First-principles data

Calculations on BAsH$_{5}$Br (space group Cmc2$_{1}$) with HSE06+D3 (remark: doubtful) yield a harmonic average of the effective mass of holes over crystal directions of 2.696 m_0.
With r²SCAN, we obtain for H8N2ClF (space group F-43m) (at 5 GPa) a harmonic average of the effective mass of holes over crystal directions of 1.558 m_0.
With r²SCAN, we obtain for Ag$_{4}$SiGeS$_{6}$ (space group Cm) (P = 6 GPa) a harmonic average of the effective mass of holes over crystal directions of 0.825 m_0.
With r²SCAN+D4, we obtain for Bi$_{4}$As$_{2}$Se$_{3}$ (space group P$\bar{3}$m1) a harmonic average of the effective mass of holes over crystal directions of 0.424 m_0.
With mTASK, we obtain for N-Nb2O5 (space group C2/m) (+3% biaxial strain in the (100) plane) a harmonic average of the effective mass of holes over crystal directions of 8.162 m_0.
With rev-vdW-DF2, we obtain for Ta$_{2}$NbSbO$_{10}$ (space group Pm) ((010) plane strained biaxially by +4.5%) (remark: doubtful) a harmonic average of the effective mass of holes over crystal directions of 5.811 m_0.
Calculations on Sc$_{3}$In$_{3}$WO$_{12}$ (scandium indium tungsten oxide) (space group R3) with OFR2 yield a harmonic average of the effective mass of holes over crystal directions of 2.004 m_0.
With rVV10, we obtain for TiSHCl (space group R3m) (biaxially strained by +1.6% in the (0001) plane, cell otherwise fixed) a harmonic average of the effective mass of holes over crystal directions of 1.328 m_0, a strain energy per atom of 5.205 meV/atom and an average in-plane stress (σ$_{xx}$ + σ$_{yy}$)/2 (tensile > 0) of 3.345 GPa.
Calculations on Na$_{2}$MgH$_{4}$ (sodium magnesium hydride) (space group I4/mmm) with r²SCAN (remark: doubtful) yield a harmonic average of the effective mass of holes over crystal directions of 1.040 m_0.
With GGA-PBEsol, we obtain for Mg$_{2}$CdZn$_{2}$Se$_{5}$ (magnesium cadmium zinc selenide) (space group I$\bar{4}$m2) a harmonic average of the effective mass of holes over crystal directions of 0.323 m_0.
With r²SCAN+rVV10, we obtain for ZnMn$_{2}$TiO$_{6}$ (zinc manganese titanium oxide) (space group R3) ((0001) plane strained biaxially by -0.75%) (remark: doubtful) a harmonic average of the effective mass of holes over crystal directions of 2.371 m_0.
Calculations on BaSn$_{3}$O$_{4}$ (barium tin oxide) (space group P$\bar{6}$2c) with r²SCAN+rVV10 yield a harmonic average of the effective mass of holes over crystal directions of 0.836 m_0.
Calculations on Ca$_{6}$HfS$_{8}$ (calcium hafnium sulfide) (space group Fm$\bar{3}$m) ([111] axis strained by +3%, remaining dimensions unchanged) with GGA-PBEsol yield a harmonic average of the effective mass of holes over crystal directions of 0.619 m_0, a strain energy per atom of 5.759 meV/atom and a uniaxial stress (+ tensile, − compressive) of 2.749 GPa.
With GLLB-SC, we obtain for MgPbP2 (space group I-42d) (+2.4% uniaxial strain along [001]) a harmonic average of the effective mass of holes over crystal directions of 0.246 m_0.
Calculations on Ga2Se2Te (space group I41md) with GGA-PBEsol yield a harmonic average of the effective mass of holes over crystal directions of 0.372 m_0.
With DFT-LDA, we obtain for BaHfSb$_{2}$O$_{8}$ (space group C2/m) (using the BaHfAs$_{2}$O$_{8}$ cell parameters) (remark: doubtful) a harmonic average of the effective mass of holes over crystal directions of 2.540 m_0.
With HSE, we obtain for La$_{2}$AgAuO$_{4}$ (lanthanum silver gold oxide) (space group P$\bar{1}$) (uniaxially strained by +1% along [010]) (remark: doubtful) a harmonic average of the effective mass of holes over crystal directions of 0.857 m_0.
With GGA-PBEsol, we obtain for SnGe$_{3}$O$_{8}$ (space group C2/m) (uniaxially strained by -1% along [100]) a harmonic average of the effective mass of holes over crystal directions of 1.401 m_0, a strain energy per atom of 0.584 meV/atom and a uniaxial stress (+ tensile, − compressive) of -1.544 GPa.
With GGA-PBEsol, we obtain for LiP$_{3}$O$_{8}$ (space group C2/m) a harmonic average of the effective mass of holes over crystal directions of 1.797 m_0.
With TASK, we obtain for C$_{18}$H$_{10}$Cl$_{2}$ (space group P$\bar{1}$) (P = 6 GPa) a harmonic average of the effective mass of holes over crystal directions of 1.808 m_0.
With GGA-PBEsol, we obtain for BaSrIn4O8 (space group Pm) (at 4 GPa) a harmonic average of the effective mass of holes over crystal directions of 1.407 m_0.
With MGGAC, we obtain for MgGe$_{2}$ZnO$_{4}$ (space group Pmm2) a harmonic average of the effective mass of holes over crystal directions of 0.465 m_0.
With rev-vdW-DF2, we obtain for AlB$_{5}$N$_{4}$P$_{2}$ (space group P$\bar{6}$m2) (remark: doubtful) a harmonic average of the effective mass of holes over crystal directions of 0.498 m_0.
Calculations on CCl$_{2}$F$_{3}$I (space group Cmce) (uniaxially strained by +1.2% along [001]) with r²SCAN+D3(BJ)-ATM yield a harmonic average of the effective mass of holes over crystal directions of 1.400 m_0, a strain energy per atom of 0.085 meV/atom and a uniaxial stress (+ tensile, − compressive) of 0.116 GPa.
Calculations on NbF$_{5}$ (niobium pentafluoride) (space group P4/n) (P = 3 GPa) with r²SCAN+D3(BJ) (remark: doubtful) yield a harmonic average of the effective mass of holes over crystal directions of 5.709 m_0.
Calculations on CsKI2O6 (space group Pm) with vdW-DF-cx yield a harmonic average of the effective mass of holes over crystal directions of 1.000 m_0.
With optB86b-vdW, we obtain for ZrSO (space group Pnma) a harmonic average of the effective mass of holes over crystal directions of 0.790 m_0.
With r²SCAN+D4, we obtain for CsAgZnSe$_{2}$ (cesium silver zinc selenide) (space group Cmme) (using the CsAuZnSe$_{2}$ cell parameters) a harmonic average of the effective mass of holes over crystal directions of 0.755 m_0.
With BEEF-vdW, we obtain for C$_{8}$H$_{12}$S$_{4}$ (space group P$\bar{1}$) (remark: doubtful) a harmonic average of the effective mass of holes over crystal directions of 2.568 m_0.
Calculations on HfPtS$_{3}$Te (space group P3m1) (uniaxially strained by +3% along [0001]) with TPSS (remark: doubtful) yield a harmonic average of the effective mass of holes over crystal directions of 2.316 m_0.
Calculations on C$_{2}$H$_{6}$N$_{10}$O$_{2}$ (space group P$\bar{1}$) (P = 1.5 GPa) with r²SCAN+D3(BJ) (remark: doubtful: two programs disagree under rVV10) yield a harmonic average of the effective mass of holes over crystal directions of 3.347 m_0.
With GGA-PBEsol, we obtain for Ga$_{2}$B$_{3}$N$_{5}$ (space group Cm) (remark: doubtful) a harmonic average of the effective mass of holes over crystal directions of 0.652 m_0.